Computed values

Compound, Space group, System, experimental value, Functional, Remark, Result
La2IrAg, P21/m, -, -, DFT (r2SCAN), -, magnetic moment 0.00 μB per atom
CaCeSc4Nb6O24, P-1, -, -, DFT (r2SCAN), -, calculated band gap 2.08 eV
Rb2NaYH6(331) surface, "Fm-3m, no. 225", -, -, DFT (r2SCAN), -, surface energy 0.38 J/m²
TlHf9TaO21, "P-1, no. 2", -, -, DFT (r2SCAN), -, elongation of the equilibrium shape 1.18; flatness of the equilibrium shape 7.11; share of the equilibrium shape on its main form of face 79 %; mean surface energy of the equilibrium shape 0.42 J/m²; formation energy of a 5 nm particle -3.460 eV per atom; sphericity of the equilibrium shape 0.50
Sr3Fe2MoO9, "C2/m, no. 12", -, -, r2SCAN+U, -, largest atomic moment 3.90 μB; magnetisation 0.00 T; lead of parallel spins over the best other order -177 meV per magnetic atom
PbCl4, "C2/c, no. 15", -, -, r2SCAN+rVV10, -, density 3.93 g/cm³; energy above competing phases 109 meV/atom; cohesive energy 2.52 eV/atom
Nd5NSe4(151) surface, "C2/m, no. 12", -, -, DFT (r2SCAN), -, work function 2.46 eV
K3InAs2(110) surface, "Ibam, no. 72", -, -, r2SCAN+rVV10, -, surface energy 0.40 J/m²
MgSb2O6(10-11) surface, "P321, no. 150", -, -, r2SCAN+rVV10, may be polar, surface energy 1.59 J/m²
RbBa23Co7O36(NO4), "Pm, no. 6", -, -, r2SCAN+U, the magnetic order is undecided, magnetic moment 0.07 μB per atom
Sc2HfN, "R-3m, no. 166", -, -, DFT (r2SCAN), -, calculated band gap 0.00 eV
beta-CuI, "P-3m1, no. 164", -, "CuI (sphalerite, F-43m): band gap 2.95 eV (298 K, direct)", hybrid DFT (HSE06), -, calculated least direct gap 2.97 eV
Ba2(PO4)I, Pbcm, -, -, r2SCAN+rVV10, -, volume 19.7 Å³ per atom
chalcopyrite BeSnAs2, -, point defect H_i, -, "r2SCAN+rVV10, against HSE06's band edges", -, "defect's donor level, below the conduction-band bottom 0.46 eV; defect's acceptor level, above the valence-band top 0.86 eV; defect's deepest level, from the nearer band edge 0.46 eV; formation energy of interstitial H⁺ at the valence-band top 1.38 eV"
LiHfPd2, "I4/mmm, no. 139", -, -, DFT (r2SCAN), -, shear modulus 33 GPa; Young's modulus 93 GPa
ordered Sc0.125Ga0.875N, "Cm, no. 8", -, -, DFT (r2SCAN), -, formation energy -0.77 eV per atom